First-principles data

amorphous InGaZnO4 (cooled at 3 K/ps), O atom (bonded to 2 In and 2 Zn; 3.64 Å from the defect) at interstitial H (charge -1; as a hydroxyl; nearest metals Zn at 2.3 Å, Zn at 2.5 Å, In at 2.6 Å, In at 2.6 Å and Ga at 3.0 Å); HSE06 on r2SCAN geometries (remark: such values missed their lab check; a learned potential made the glass; it may ionize in a larger cell; metals trap two of the electrons, and in HSE06 such forms are almost never as stable as charge +1); oxygen-17 quadrupolar coupling C_Q 1.90 MHz
amorphous indium zinc oxide with an atomic In:Zn ratio of 1:5, O atom (neighbours Zn at 1.99 Å (which has 4 O), Zn at 2.01 Å (3 O), Zn at 2.05 Å (4 O), In at 2.12 Å (5 O); 2.96 Å from the defect) at an O vacancy holding one H (charge -1; as H on metal; the missing O was bonded to 4 Zn; nearest metals Zn at 1.8 Å, Zn at 1.9 Å, Zn at 2.1 Å, Zn at 2.7 Å and Zn at 3.1 Å); HSE06 on r2SCAN geometries (remark: such values missed their lab check; a learned potential made the glass; it may ionize in a larger cell; metals trap two of the electrons, and in HSE06 such forms are almost never as stable as charge +1; the sign means little, as η is near 1); oxygen-17 quadrupolar coupling C_Q -1.04 MHz; EFG tensor asymmetry 0.97
amorphous In-Ga-Zn oxide (In:Ga:Zn = 2:1:2), O atom (bonded to 3 In and 1 Ga; 3.77 Å from the defect) at an O vacancy holding two H (charge +2; as one H on metal and a hydroxyl; the missing O was bonded to 3 In and 1 Ga; nearest metals Ga at 1.8 Å, In at 2.3 Å, In at 2.5 Å, In at 2.5 Å and Ga at 3.6 Å); HSE06 on r2SCAN geometries (remark: such values missed their lab check; a learned potential made the glass; the sign means little, as η is near 1); oxygen-17 quadrupolar coupling C_Q -2.58 MHz
In-Ga-Zn oxide (amorphous, 2:1:3 metal atomic ratio), O atom (bonded to 1 In, 1 Ga and 1 Zn; 3.61 Å from the defect) at interstitial H (charge +1; as a hydroxyl; nearest metals Zn at 2.3 Å, In at 2.3 Å, Zn at 2.4 Å, Ga at 2.7 Å and Zn at 3.0 Å); LAK on r2SCAN geometries (remark: such values missed their lab check; a learned potential made the glass); oxygen-17 quadrupolar coupling C_Q 4.03 MHz
In-Ga-Zn oxide (amorphous, 1:1:4 metal atomic ratio), O atom (bonded to 1 Ga and 2 Zn; to 1 In, 1 Ga and 2 Zn without the defect; 2.67 Å from the defect) at an O vacancy (charge +2; the missing O was bonded to 1 In, 1 Ga and 1 Zn; nearest metals In at 2.2 Å, Zn at 2.3 Å, Ga at 2.8 Å, Zn at 3.1 Å and Zn at 3.4 Å); LAK on r2SCAN geometries (remark: such values missed their lab check; a learned potential made the glass); oxygen-17 quadrupolar coupling C_Q 4.11 MHz
In-Ga-Zn oxide (amorphous, 1:2:1 metal atomic ratio), O atom (bonded to 2 Ga and 1 Zn at 1.83 to 2.02 Å), quenched, defect-free, sample ID 2; HSE06 on r2SCAN geometries (remark: such values missed their lab check; a learned potential made the glass); oxygen-17 quadrupolar coupling C_Q 4.71 MHz
amorphous gallium zinc oxide with an atomic Ga:Zn ratio of 5:1, O atom (of a hydroxyl; neighbours Ga at 1.86 Å (which has 4 O), Ga at 1.90 Å (5 O); H at 0.983 Å; 0.98 Å from the defect) at interstitial H (charge +1; as a hydroxyl; nearest metals Ga at 2.4 Å, Ga at 2.6 Å, Ga at 2.6 Å, Ga at 2.8 Å and Ga at 3.4 Å); LAK on r2SCAN geometries (remark: such values missed their lab check; a learned potential made the glass; includes a lasting rearrangement of the glass); oxygen-17 quadrupolar coupling C_Q 7.67 MHz; EFG tensor asymmetry 0.57
In-Ga-Zn oxide (amorphous, 2:1:1 metal atomic ratio), O atom (bonded to 1 In, 1 Ga and 1 Zn; 3.10 Å from the defect) at an O vacancy holding one H (charge -1; as H on metal; the missing O was bonded to 3 In and 1 Zn; nearest metals Zn at 1.9 Å, In at 2.2 Å, In at 2.2 Å, In at 2.8 Å and Zn at 3.5 Å); LAK on r2SCAN geometries (remark: such values missed their lab check; a learned potential made the glass; it may ionize in a larger cell; metals trap two of the electrons, and in HSE06 such forms are almost never as stable as charge +1); oxygen-17 quadrupolar coupling C_Q 5.69 MHz
amorphous indium zinc oxide with an atomic In:Zn ratio of 5:1, O atom (bonded to 2 In and 1 Zn; to 3 In and 1 Zn without the defect; 3.99 Å from the defect) at an O vacancy holding one H (charge +1; as H on metal; the missing O was bonded to 4 In and 1 Zn; nearest metals Zn at 1.9 Å, In at 2.4 Å, In at 2.6 Å, In at 2.8 Å and In at 2.8 Å); r2SCAN (remark: such values missed their lab check; a learned potential made the glass); oxygen-17 quadrupolar coupling C_Q 4.18 MHz; EFG tensor asymmetry 0.61
In-Ga-Zn oxide (amorphous, 3:1:2 metal atomic ratio), O atom (bonded to 3 In and 1 Zn at 2.09 to 2.29 Å), quenched, defect-free, sample ID 7; HSE06 on r2SCAN geometries (remark: such values missed their lab check; a learned potential made the glass; the sign means little, as η is near 1); oxygen-17 quadrupolar coupling C_Q -2.36 MHz
In-Ga-Zn oxide (amorphous, 5:1:6 metal atomic ratio), O atom (bonded to 3 In and 1 Ga at 1.88 to 2.26 Å), quenched, defect-free, sample ID 4; LAK on r2SCAN geometries (remark: such values missed their lab check; a learned potential made the glass); oxygen-17 quadrupolar coupling C_Q -1.93 MHz
amorphous indium gallium oxide with an atomic In:Ga ratio of 1:1, O atom (bonded to 1 In and 2 Ga; 1.95 Å from the defect) at interstitial H (charge +1; as a hydroxyl; nearest metals Ga at 2.4 Å, In at 2.7 Å, Ga at 3.0 Å, Ga at 3.0 Å and In at 3.1 Å); HSE06 on r2SCAN geometries (remark: such values missed their lab check; a learned potential made the glass); oxygen-17 quadrupolar coupling C_Q 4.78 MHz
In-Ga-Zn oxide (amorphous, 2:3:1 metal atomic ratio), O atom (bonded to 1 In, 2 Ga and 1 Zn at 1.85 to 2.30 Å), quenched, defect-free, sample ID 2; LAK on r2SCAN geometries (remark: such values missed their lab check; a learned potential made the glass); oxygen-17 quadrupolar coupling C_Q -2.35 MHz
amorphous Ga<sub>2</sub>O<sub>3</sub> (a-Ga<sub>2</sub>O<sub>3</sub>), O atom (bonded to 3 Ga at 1.87 to 1.97 Å), quenched, defect-free, sample ID 3; LAK on r2SCAN geometries (remark: such values missed their lab check; a learned potential made the glass); oxygen-17 quadrupolar coupling C_Q 5.47 MHz
amorphous indium zinc oxide with an atomic In:Zn ratio of 1:1, O atom (bonded to 4 In at 2.10 to 2.31 Å), quenched, defect-free, sample ID 3; r2SCAN with semicore states (remark: such values missed their lab check; a learned potential made the glass); oxygen-17 quadrupolar coupling C_Q 5.70 MHz
amorphous In-Zn oxide (In:Zn = 1:3), O atom (bonded to 2 In and 2 Zn; 3.13 Å from the defect) at interstitial H (charge -1; as H on metal; nearest metals Zn at 1.8 Å, Zn at 1.9 Å, In at 2.1 Å, Zn at 2.9 Å and Zn at 3.0 Å); HSE06 on r2SCAN geometries (remark: such values missed their lab check; a learned potential made the glass; usually not the lowest form at this charge); oxygen-17 quadrupolar coupling C_Q -1.49 MHz